Compound & Symmetry & Theory & Calculated E_gap [eV] \\
\hline
Cd2OTe & #122 & HSE06 & 0.44 \\
ZnGaON & #26 & HSE06 & 2.67 \\
Na2BaHgSb2 & #26 & HSE06 & 0.10 \\
ordered CuIn0.5Ga0.5S2 & #121 & HSE06 & 1.43 \\
K16Si8PoSe7S16 & #8 & HSE06 & 3.23 \\
Ba2GeSe4 & #62 & HSE06 & 2.23 \\
Ta2Mo2O11 & #166 & DD-RSH-CAM with spin-orbit coupling & 5.37 \\
ordered BeGe0.5Si0.5N2 & #7 & HSE06 & 6.05 \\